We ran r2SCAN on Nb₆AlTe [P4/nmm] and found that its ΔHf is -0.22 eV per atom.
We ran r2SCAN on Rb₃IrO₄ [I4/mmm] and found that its ΔHf is -1.35 eV per atom.
We ran r²SCAN+rVV10 on SrMg5P4 [P-3m1] and found that its ΔHf is -0.96 eV per atom.
When Nb8Pd [Fmmm] is calculated with PBEsol, the ΔHf is -0.07 eV per atom.
We ran r2SCAN on Pb₂GeF₈ [C2/m] and found that its ΔHf is -2.65 eV per atom.
When LaBi₂O₃ [P-3m1] is calculated with r²SCAN+rVV10, the ΔHf is -2.09 eV per atom.
When Ca₆Ti₅GeO₁₈ [P2₁/c] is calculated with r2SCAN, the ΔHf is -3.29 eV per atom.
We ran r²SCAN+rVV10 on HI [P-42₁c] and found that its ΔHf is 0.02 eV per atom.
When Sr₃SnCl₈ [I4/mmm] is calculated with r²SCAN+rVV10, the ΔHf is -2.48 eV per atom.
We ran r²SCAN+rVV10 on Cd₂ZnTeO₆ [I4₁/acd] and found that its ΔHf is -1.39 eV per atom.
We ran r²SCAN+rVV10 on TiO(C4O4) [P1] and found that its ΔHf is -1.30 eV per atom.
We ran r2SCAN on Y₂SiI [P6₃/mmc] and found that its ΔHf is -1.07 eV per atom.
We ran r²SCAN+rVV10 on Mg₃ZrN [P3m1] and found that its ΔHf is -0.72 eV per atom.
We ran r2SCAN on TaVTc₂ [Fm-3m] and found that its ΔHf is -0.47 eV per atom.
We ran r2SCAN on LiNbRhTl [F-43m] and found that its ΔHf is -0.22 eV per atom.
We ran r2SCAN on ZnPaSbO₆ [P312] and found that its ΔHf is -2.46 eV per atom.